Simulation summary

Ge2S5SbSc (P3m1, #156) was studied in MACE-MPA-0 (machine-learned potential) (remark: doubtful: it includes the strain energy of another functional's geometry), where its formation energy from the elements equals -0.65 eV atom⁻¹.
TiYAl2O6 (R32) was studied in DFT-PBE (remark: doubtful: it includes the strain energy of another functional's geometry), where its formation energy from the elements equals -2.94 eV atom⁻¹.
Fe4Ni (Fmmm, #69) was studied in DFT-PBEsol, where its formation energy from the elements equals 0.02 eV atom⁻¹.
Within SevenNet-0 (machine-learned potential), SnSi6C5Ge2 (R3m) (remark: doubtful: it includes the strain energy of another functional's geometry) is found to have a formation energy from the elements of 0.22 eV atom⁻¹.
Ba2BiTaO6 (R-3) was studied in DFT-r2SCAN, where its formation energy from the elements equals -2.77 eV atom⁻¹.
Within DFT-r2SCAN, FeNbP (F-43m, #216) is found to have a formation energy from the elements of -0.64 eV atom⁻¹.
Within MACE-MPA-0 (machine-learned potential), Al2CoRu (P4mm, #99) is found to have a formation energy from the elements of -0.63 eV atom⁻¹.
Within PBE+U, Ag3O12V4Y (C2/m, #12) is found to have a formation energy from the elements of -2.06 eV atom⁻¹.